First-principles data

| crystal | symmetry | system | theory | result |
|---|---|---|---|---|
| ZrTi2VSi2Ge2 | Pmm2 | 1 + 1 superlattice | DFT-PBE | N(E) within ~0.4 eV of EF 0.621 states/eV per atom |
| VSnS4 | P2/m | - | DFT (r2SCAN) | N(E) within ~0.4 eV of EF 0.453 states/eV per atom; spin polarization P close to the Fermi level 69.48 %; largest local spin magnetic moment μ_spin 1.197 Bohr magnetons |
| ordered Hf0.5Ti0.5VCN | P4/mmm | 2:2 superlattice | DFT-PBEsol | N(E) within ~0.4 eV of EF 0.584 states/eV per atom |
| Pd2CoNiSi4 | P4mm | 1:1 superlattice | DFT-PBEsol | N(E) within ~0.4 eV of EF 0.305 states/eV per atom |